Computed values

Calculations on F diffusion along the coincidence interface of Rh(111) with bcc Ta(110) (6:5 surface cells in registry, relative rotation 19.5°, tantalum strained by -0.4% and -2.4%) with RPBE (remark: the same calculation in r2SCAN missed its lab check; an idealized interface; metastable, as the host can rebuild around the defect) yield an activation energy for migration of the F–vacancy pair on Rh sites along [1-21] of 1.29 eV.